Simulation summary

[r2SCAN] tetragonal Mg5Ni(1 0 1) surface [P4/mmm], 9.0 Å film (remark: doubtful): density of states within about 0.2 eV of the Fermi level = 0.469 states/eV per atom
[PBEsol] tetragonal Mn3Au4(1 1 0) surface [I4/mmm], 11.7 Å film (remark: not the ground state): surface energy = 1.21 J/m²
[PBEsol] rhombohedral KScSe2(11-20) surface [R3m], 17.7 Å film: electron affinity = 2.97 eV
[LDA] orthorhombic ordered Ba0.5Ca0.5HfO3 [Imm2], Cl(O) center (site 2 of 3), 1 in 18 (remark: doubtful: it includes the strain energy of another functional's geometry): substitution energy = 4.94 eV